Calculated properties

At the HSE06+D3 level, KTaOBr4 (space group C2, No. 5) shows a formation energy of -1.67 eV/atom. According to r²SCAN, YNiGe2 (space group Cmcm, No. 63) has a spin polarisation of the current, negative for the minority spin of 0.0 %, a lowest plasma frequency of any direction of 3.58 eV, a highest plasma frequency of any direction of 5.03 eV, a resistivity times mean free path of 15.1 10⁻¹⁶ Ω m², a resistivity times mean free path, along the best axis of 12.8 10⁻¹⁶ Ω m² and a resistivity times mean free path, along the worst axis of 23.0 10⁻¹⁶ Ω m². According to r²SCAN, ThIrSn (space group P4/nmm, No. 129) has a calculated band gap of 0.00 eV. At the rev-vdW-DF2 level, Pd2AlI2 (space group R-3m, No. 166) shows a volume of 24.7 Å³/atom. According to r²SCAN, Cs2NaI (space group R-3m, No. 166) has a volume of 71.1 Å³/atom. At the r2SCAN, static, by perturbation theory level, KTaO2(OH)2 (space group Ama2) shows a powder's static d of 4.70 pm/V and a static d for like polarisations in the best direction of 7.93 pm/V. According to r²SCAN, ZnBeF4 (space group I41/a, No. 88) has a formation energy of -2.97 eV/atom. According to Boltzmann equation in PET-MAD, on a structure that the potential relaxed and DFT didn't, Mg3ZrN3F (space group Pm-3m, No. 221) (temperature: 300) has a share of the lattice thermal conductivity that is tunnelling between modes at 300 K by the Boltzmann equation in a learned potential of 3 %, a share of the heat-carrying phonons' scattering that is by four-phonon collisions at 300 K by the Boltzmann equation in a learned potential of 7 % and a free path beyond which half of the heat is carried at 300 K by the Boltzmann equation in a learned potential of 79.2 nm. At the r2SCAN+rVV10 level, Li2ZnO2 (space group P42/nmc) shows a density of 3.89 g/cm³, an energy above competing phases of 44 meV/atom and a cohesive energy of 3.97 eV/atom. According to PET-MAD, harmonic (on a structure that the potential relaxed and DFT didn't), Cs2BaAsH (space group P4mm, No. 99) (element: Ba) has a lowest optical phonon at Γ (negative if imaginary) by a learned potential of 21 cm⁻¹, a highest phonon at Γ without the LO shift by a learned potential of 921 cm⁻¹, a lowest phonon among the waves that double the cell (negative if imaginary) by a learned potential of -42 cm⁻¹, a most imaginary phonon (negative, or 0 if there is none) by a learned potential of -42 cm⁻¹ and a top of the phonon spectrum by a learned potential of 961 cm⁻¹. According to r²SCAN, Li2SiAs2 (space group Fdd2, No. 43) has a volume of 19.5 Å³/atom. At the r²SCAN level, Zr4ON4 (space group I4/m, No. 87) shows a width of the clear window above the lowest plasmon of 0.07 eV, a width of the hyperbolic range of photon energy of 0.00 eV, a chroma C* of 39, a lightness L* of 67, a redness a* of 16 and a yellowness b* of 36. At the r²SCAN level, Ca5Mg2F12 (space group P-1) shows a net magnetic moment of 0.00 μB/atom. At the r2SCAN+rVV10 level, CsZnPS4 (space group P4/n, No. 85) shows a density of 3.10 g/cm³, an energy above competing phases of 31 meV/atom and a cohesive energy of 3.47 eV/atom. At the r2SCAN+U level, LiNbWO4 (space group Pmm2, No. 25) shows a net magnetic moment of 0.00 μB/atom. At the r2SCAN, from the optical spectrum level, BaSnGe3 (space group I4mm, No. 107) shows a plasma energy of the free electrons of 5.19 eV.